With r2SCAN+rVV10, we obtain for non-crystalline silicon-carbon-oxygen-hydrogen (28 at.% Si, 57 at.% C, 10 at.% O and 5 at.% H, 2.458 g/cc) (remark: a learned potential made the glass) an elastic modulus (E) of 184.749 GPa, a ⟨CN⟩ of 3.366, an average bond length d$_{avg}$ of 1.734 Å, a ΔE$_{form}$ of -0.036 eV/atom and a P of -0.391 GPa.